Compound, Symmetry, Case, Method, Remark, Result
orthorhombic AuBiNb2O6, Pmm2, -, PBEsol, -, average volume per atom 13.0 Å^3/atom
tetragonal AlCo2Nb, P4/mmm, -, r²SCAN, without LO-TO splitting, ω_max(Γ) 359 cm-1
trigonal Hf2S3Se, P3m1, -, PBE+D3(BJ), -, shear modulus (VRH average) 27.91 GPa; Young's modulus E in the Hill approximation 67.62 GPa; C11 138.8 GPa; C12 26.29 GPa; C13 8.64 GPa
trigonal S4SnTi, P3m1, -, PBE+D3(BJ), -, electron effective mass m* 0.78 m_0
Mo2As3, C2/m, -, rSCAN, -, density of states within about 0.2 eV of the Fermi energy 0.373 states/eV per atom
trigonal CGeOSr, P3m1, -, PBE+D3(BJ), -, electron effective mass m* 0.16 m_0
tetragonal Ag3Ni, P4/mmm, "ε_[110] = -1.5%, uniaxial", EAM (force field), -, lowest Γ-point phonon frequency excluding acoustic modes (imaginary reported as negative) 80.24 cm-1
rhombohedral InN4ScY2, R-3m, -, r²SCAN, -, E_f -1.49 eV atom⁻¹
trigonal Cu2InO4Sc, P-3m1, -, LDA, -, calculated energy gap 0.69 eV
tetragonal BaMnSb2, I4/mmm, "ε_[110] = -1.5%, uniaxial", PBE, -, calculated energy gap 0.00 eV
InAl3As3Sb, Ima2, -, PBE, doubtful: it includes the strain energy of another functional's geometry, E_f -0.32 eV atom⁻¹
orthorhombic zirconium(IV) sulfide, Pca21, -, HSE06@PBE, -, calculated smallest direct gap 2.220 eV
trigonal PtRhRu2, P3m1, -, MACE-MPA-0 (machine-learned potential), -, E_f 0.04 eV atom⁻¹
wurtzite magnesia, -, -1.5% equibiaxial strain in (11-20), rigid-ion Morse (force field), -, lowest Γ-point phonon frequency excluding acoustic modes (imaginary reported as negative) 161.4 cm-1
ZrTi3Si4, Pmmm, -, SevenNet-l3i5 (machine-learned potential), without LO-TO splitting, ω_max(Γ) 345 cm-1
InAlNSb, P3m1, -, PBEsol, -, density of states within about 0.2 eV of the Fermi energy 0.236 states/eV per atom
SSeSn, -, sheet, PBEsol, -, ⟨dNN⟩ 2.614 Å; vertical height h between the lowest and highest atoms 3.221 Å; unit-cell parameter a 3.727 Å; b-axis lattice constant 6.443 Å; mean distance between the tin site and the 6 closest atoms 2.640 Å
rhombohedral C3NTi4, R-3m, -, WC, -, density of states within about 0.2 eV of the Fermi energy 0.207 states/eV per atom
monoclinic AlGaIn2Sb4, Cm, "+4.5% biaxial strain parallel to (001), zero out-of-plane strain", MACE-MPA-0 (machine-learned potential), -, E_strain 38.60 meV per atom; mean in-plane normal stress in the tension-positive convention 3.787 GPa
orthorhombic HfO9Sn3Zr2, Cmmm, -, SevenNet-l3i5 (machine-learned potential), without LO-TO splitting, ω_max(Γ) 767 cm-1
hexagonal AgLi2P, P63/mmc, -, PBE, -, average volume per atom 15.7 Å^3/atom
orthorhombic Cu4LaNi, Cmmm, -, LDA (VWN), -, calculated energy gap 0.00 eV
S, Pbam, "+2% uniaxial strain along [001], other dimensions held", r²SCAN+rVV10, -, density of states within about 0.2 eV of the Fermi energy 0.483 states/eV per atom; mean Fermi speed 7.432 10⁵ m/s
Nb2VN3, P-6m2, +3.6% biaxial strain in the (0001) plane, PBEsol, -, average volume per atom 10.5 Å^3/atom